First-principles data

At the PBEsol on HSE06 geometries level, Ti-site Mn (Mn_Ti) in rutile titanium dioxide (charge 0, spin 3/2, about D2h symmetry, nucleus: Ti with 6 O at 1.92 to 2.00 Å, 3.56 Å from the atom with the most spin, mean of 4 alike) (remark: not checked against measurements) shows a quadrupole coupling eQVzz/h of ⁴⁷Ti of -18.3 MHz.